Simulation summary

PET-OMat-S (machine-learned potential) gives tetragonal Au<sub>2</sub>Cu<sub>2</sub>Sn [P4/mbm] a B<sub>0</sub> of 108 GPa.